[PBEsol on HSE06 geometries] nitrided SiO2 film on a 4H-SiC(11-20) substrate, interstitial H (charge +1; 1.9 Å into the 4H-SiC from the interface; nearest its centre are H at 0.0 Å, N at 1.0 Å and Si at 2.0 Å) in a stack (remark: atoms' shifts narrowly missed their lab check; one small model of the interface): initial-state shift in the 1s binding energy of one nitrogen atom caused by the defect centered 1.0 Å away = 2.13 eV, defect-induced initial-state Si 2p binding-energy shift for one atom 2.0 Å from the defect center (3rd highest value among 3 site types at that distance) = 0.95 eV, initial-state Si 2p core-level shift (CLS) in binding energy due to the defect for a single atom at 2.0 Å from its centre (2nd highest in value of 3 inequivalent sites there) = 1.03 eV, change in Si 2p binding energy on introducing the defect (initial-state model, single-atom value, highest among 3 kinds of site 2.0 Å from the defect centre) = 1.09 eV, initial-state shift in the 1s binding energy of one carbon atom caused by the defect centered 2.0 Å away = 0.71 eV, defect-induced C 1s core-level binding energy shift (initial-state approximation, mean of 2 atoms at 2.1 Å from the defect centre) = 0.73 eV
[PBEsol on HSE06 geometries] Al0.25Ga0.75N with Si3N4 films on its polar faces, interstitial H (charge +1; 5.1 Å into the Al0.25Ga0.75N from the interface at the N face (000-1) of Al0.25Ga0.75N; nearest its centre are H at 0.0 Å, N at 1.0 Å and Al at 2.0 Å) in a stack (remark: atoms' shifts narrowly missed their lab check; one small model of the interface): defect-induced N 1s core-level binding energy shift (initial-state approximation, mean of 2 atoms at 2.7 Å from the defect centre) = 0.44 eV, defect-induced N 1s core-level binding energy shift (initial-state approximation, mean of 2 atoms at 3.1 Å from the defect centre) = 0.33 eV, defect-induced Ga 2p core-level binding energy shift (initial-state approximation, mean of 2 atoms at 3.2 Å from the defect centre) = 0.32 eV, initial-state shift in the 1s binding energy of one nitrogen atom caused by the defect centered 3.2 Å away = 0.31 eV, initial-state shift in the 1s binding energy of one nitrogen atom caused by the defect centered 3.3 Å away = 0.32 eV, initial-state shift in the 2p binding energy of one gallium atom caused by the defect centered 3.4 Å away = 0.31 eV
[PBEsol on HSE06 geometries] Al2O3-covered GaN(0001), interstitial H (charge -1; 0.1 Å into the amorphous Al2O3 from the interface at the Ga face (0001) of GaN; nearest its centre are H at 0.0 Å, Ga at 1.8 Å and Ga at 2.0 Å) in a stack (remark: atoms' shifts narrowly missed their lab check; one small model of the interface; the glass has partly ordered): defect-induced N 1s XPS binding energy shift in the initial-state approximation for the one atom of the higher-valued of 2 types located 2.5 Å from the center of the defect = -0.73 eV, initial-state shift in the 1s binding energy of one oxygen atom caused by the defect centered 2.5 Å away = -0.51 eV, initial-state shift in the 1s binding energy of one nitrogen atom caused by the defect centered 2.6 Å away = -0.58 eV, initial-state shift in the 1s binding energy of one oxygen atom caused by the defect centered 3.1 Å away = -0.28 eV, defect-induced initial-state Al 2p binding-energy shift for one atom 3.3 Å from the defect center (lower-valued of 2 site types at that distance) = -0.46 eV, defect-induced Al 2p XPS binding energy shift in the initial-state approximation for the one atom of the higher-valued of 2 types located 3.3 Å from the center of the defect = -0.32 eV